{"compound": "a-HfO₂ slab with 6.7 surface OH per nm²", "system": "reaction O-H* + SiMe2(nOct)(NMe2) → O-SiMe2(nOct)* + HNMe2 (SiMe2(nOct)(NMe2) = (dimethylamino)dimethyl(octyl)silane), supercell area 2.39 nm², p_gas = 10 Pa", "method": "transition-state theory on rev-vdW-DF2//r2SCAN+rVV10", "remark": "this method missed its lab check on sticking probabilities; a lower path may exist; includes a rearrangement of the surface; one patch of a glass that a learned potential made", "activation energy of the reaction from the adsorbed state, from the local Arrhenius slope at 250 °C [eV]": 1.51, "log10[k(250 °C)/s⁻¹] for the adsorbed precursor state reacting": -4.5}
{"compound": "bare Cu(111)", "system": "reaction Ru(PhEt)(Et-chd) → Ru(Et-chd)* + PhEt* (Ru(PhEt)(Et-chd) = (1-ethyl-1,4-cyclohexadiene)(ethylbenzene)ruthenium), 1.48 nm² cell, gas at 10 Pa", "method": "transition-state theory on rev-vdW-DF2//r2SCAN+rVV10", "remark": "this method missed its lab check on sticking probabilities; the saddle may be that of another motion", "activation energy of the reaction from the adsorbed state, from the local Arrhenius slope at 250 °C [eV]": 0.89, "log10[k(250 °C)/s⁻¹] for the adsorbed precursor state reacting": 4.2, "decadic logarithm of the reverse reaction rate constant, k in s⁻¹, at 250 °C": 0.9, "log10 of the forward rate per site in s⁻¹ at 250 °C, ignoring the reverse reaction": -1.0}
{"compound": "bare TiN(100) surface", "system": "reaction Ru(tmm)(CO)3 → Ru(tmm)(CO)2* + CO* (Ru(tmm)(CO)3 = tricarbonyl(trimethylenemethane)ruthenium) at a full inhibitor layer of isopropanol (bound by iPrOH → C3H7O* + ½ H2; 5.0 per nm²), less one molecule per cell,, supercell area 1.78 nm², p_gas = 10 Pa", "method": "transition-state theory on optB88-vdW//r2SCAN+rVV10", "remark": "not checked against measurements; from a constrained structure, not a true saddle; its electronic state is in doubt; the top may be a constrained point on the way into the layer; with estimated vibrations", "activation energy of the reaction from the adsorbed state, from the local Arrhenius slope at 250 °C [eV]": 1.35, "log10[k(250 °C)/s⁻¹] for the adsorbed precursor state reacting": -1.7, "log10 of the forward rate per site in s⁻¹ at 250 °C, ignoring the reverse reaction": -9.1}
{"compound": "a-SiO₂ slab with 4.1 surface OH per nm²", "system": "reaction O-H* + Hf(NMe2)4 → O-Hf(NMe2)3* + HNMe2 (Hf(NMe2)4 = tetrakis(dimethylamido)hafnium) at a full inhibitor layer of (dimethylamino)dimethyl(octyl)silane (bound by SiMe2(nOct)(NMe2) + H* → SiC10H23* + C2H7N; 2.8 per nm²), supercell area 1.45 nm², p_gas = 10 Pa", "method": "transition-state theory on ωB97M-V//r2SCAN+rVV10", "remark": "not checked against measurements; a higher saddle may lie on the way; an unconfirmed saddle; one patch of a glass that a learned potential made; the slab has a lower form; with estimated vibrations", "activation energy of the reaction from the adsorbed state, from the local Arrhenius slope at 250 °C [eV]": 2.45, "log10[k(250 °C)/s⁻¹] for the adsorbed precursor state reacting": -13.7, "log10 of the reaction probability per impingement at T = 250 °C": -22.7}
{"compound": "clean (110) facet of W", "system": "reaction MoO2(acac)2 → MoO(acac)2* + O* (MoO2(acac)2 = bis(acetylacetonato)dioxomolybdenum) at a full inhibitor layer of butanethiol (bound by BuSH → C4H9S* + ½ H2; 6.1 per nm²), supercell area 1.48 nm², p_gas = 10 Pa", "method": "transition-state theory on r2SCAN+rVV10", "remark": "not checked against measurements; from a constrained structure, not a true saddle; with estimated vibrations", "activation energy of the reaction from the adsorbed state, from the local Arrhenius slope at 250 °C [eV]": 5.86, "log10 of the first-order pre-exponential factor for reaction of the adsorbed species in s⁻¹ at 250 °C": 9.1, "log10[k(250 °C)/s⁻¹] for the adsorbed precursor state reacting": -47.4, "log10 of the reaction probability per impingement at T = 250 °C": -60.3}
{"compound": "amorphous MoO3 with 4.1 OH per nm² (a model of molybdenum's native oxide)", "system": "reaction O-H* + MoCl5 → O-MoCl4* + HCl at a full inhibitor layer of bis(dimethylamino)dimethylsilane (bound by SiMe2(NMe2)2 + H* → SiC4H12N* + C2H7N; 2.0 per nm²), 1.46 nm² cell, gas at 10 Pa", "method": "transition-state theory on optB88-vdW//r2SCAN+rVV10", "remark": "not checked against measurements; a structure isn't fully relaxed; from a constrained structure, not a true saddle; its electronic state is in doubt; one patch of a glass that a learned potential made; with estimated vibrations", "activation energy of the reaction from the adsorbed state, from the local Arrhenius slope at 400 °C [eV]": 0.58, "log10[k(400 °C)/s⁻¹] for the adsorbed precursor state reacting": 9.8}
{"compound": "dimerized Si(100)-(2×1) slab bearing one NH₂ per dimer along one side of the row and one H per dimer along the other", "system": "reaction [C4H9S]* + Ru(tmm)(CO)3 → [C4H9S]Ru(tmm)(CO)2* + CO (Ru(tmm)(CO)3 = tricarbonyl(trimethylenemethane)ruthenium) at a full inhibitor layer of butanethiol (bound by BuSH + NH2* → C4H9S* + NH3; 3.4 per nm²), supercell area 1.18 nm², p_gas = 10 Pa", "method": "transition-state theory on optB88-vdW//r2SCAN+rVV10", "remark": "not checked against measurements; a spectator ligand has slipped on or left its metal; an unconfirmed saddle; with estimated vibrations", "activation energy of the reaction from the adsorbed state, from the local Arrhenius slope at 250 °C [eV]": 1.93, "log10[k(250 °C)/s⁻¹] for the adsorbed precursor state reacting": -4.9, "decadic logarithm of the reverse reaction rate constant, k in s⁻¹, at 250 °C": 4.9, "log10 of the reaction probability per impingement at T = 250 °C": -17.6}
{"compound": "clean (110) facet of Mo", "system": "reaction Mo(cht)(CO)3 → Mo(cht)(CO)2* + CO* (Mo(cht)(CO)3 = tricarbonyl(cycloheptatriene)molybdenum) at a full inhibitor layer of acetic acid (bound by AcOH → C2H3O* + O* + ½ H2; 3.9 per nm²), less one molecule per cell,, supercell area 1.54 nm², p_gas = 10 Pa", "method": "transition-state theory on optB88-vdW//r2SCAN+rVV10", "remark": "not checked against measurements; a higher saddle may lie on the way; with estimated vibrations", "activation energy of the reaction from the adsorbed state, from the local Arrhenius slope at 250 °C [eV]": 0.40, "log10[k(250 °C)/s⁻¹] for the adsorbed precursor state reacting": 9.2, "decadic logarithm of the reverse reaction rate constant, k in s⁻¹, at 250 °C": 8.8, "log10 of the forward rate per site in s⁻¹ at 250 °C, ignoring the reverse reaction": 4.1}
{"compound": "amorphous Si3N4 with 4.3 NH2 and 4.3 NH per nm²", "system": "reaction [C8H17O3P]H* + MoO2Cl2 → [C8H17O3P]MoO2Cl* + HCl at a full inhibitor layer of octylphosphonic acid (bound by OctPO3H2 + NH2* → PC8H18O3* + NH3; 4.3 per nm²), less one molecule per cell,, 1.16 nm² cell, gas at 10 Pa", "method": "transition-state theory on ωB97M-V//r2SCAN+rVV10", "remark": "not checked against measurements; an unconfirmed saddle; its edge-sharing tetrahedra may be unusually reactive; one patch of a glass that a learned potential made; the reference layer relaxed to a lower form; the slab has a lower form; with estimated vibrations", "activation energy of the reaction from the adsorbed state, from the local Arrhenius slope at 400 °C [eV]": 0.41, "log10[k(400 °C)/s⁻¹] for the adsorbed precursor state reacting": 8.6, "log10 of the reaction probability per impingement at T = 400 °C": -4.5}
{"compound": "clean (101̄0) facet of Ru", "system": "reaction Hf(NMe2)4 → C8H23HfN4* + H* (by C-H scission; Hf(NMe2)4 = tetrakis(dimethylamido)hafnium) at a full inhibitor layer of (dimethylamino)trimethylsilane (bound by SiMe3(NMe2) → SiC5H14N* + ½ H2; 2.2 per nm²), supercell area 0.92 nm², p_gas = 10 Pa", "method": "transition-state theory on optB88-vdW//r2SCAN+rVV10", "remark": "not checked against measurements; crowded by its periodic images; its electronic state is in doubt; r2SCAN+rVV10's magnetism here may be an artefact; with estimated vibrations", "activation energy of the reaction from the adsorbed state, from the local Arrhenius slope at 250 °C [eV]": 0.83, "log10[k(250 °C)/s⁻¹] for the adsorbed precursor state reacting": 0.4}
{"compound": "clean (111) facet of Ir", "system": "reaction MoO2Cl2 → MoO2Cl* + Cl* at a full inhibitor layer of aniline (bound by aniline → aniline*; 1.3 per nm²), less one molecule per cell,, supercell area 1.59 nm², p_gas = 10 Pa", "method": "transition-state theory on rev-vdW-DF2//r2SCAN+rVV10", "remark": "not checked against measurements; an unconfirmed saddle; with estimated vibrations", "activation energy of the reaction from the adsorbed state, from the local Arrhenius slope at 400 °C [eV]": 0.54, "log10[k(400 °C)/s⁻¹] for the adsorbed precursor state reacting": 9.2, "decadic logarithm of the reverse reaction rate constant, k in s⁻¹, at 400 °C": 7.5, "log10 of the forward rate per site in s⁻¹ at 400 °C, ignoring the reverse reaction": 4.2}
{"compound": "hydroxylated m-ZrO₂(1̄11) with 4.5 × 10¹⁴ bridging OH/cm²", "system": "reaction [C4H10O3P]H* + Hf(NMe2)4 → [C4H10O3P]Hf(NMe2)3* + HNMe2 (Hf(NMe2)4 = tetrakis(dimethylamido)hafnium) at a full inhibitor layer of butylphosphonic acid (bound by BuPO3H2 + OH* → PC4H10O3* + H2O; 4.5 per nm²), less one molecule per cell,, supercell area 1.33 nm², p_gas = 10 Pa", "method": "transition-state theory on rev-vdW-DF2//r2SCAN+rVV10", "remark": "not checked against measurements; the reference layer relaxed to a lower form; the top may be a constrained point on the way into the layer; with estimated vibrations", "activation energy of the reaction from the adsorbed state, from the local Arrhenius slope at 250 °C [eV]": 0.20, "log10[k(250 °C)/s⁻¹] for the adsorbed precursor state reacting": 9.2, "log10 of the reaction probability per impingement at T = 250 °C": -3.5}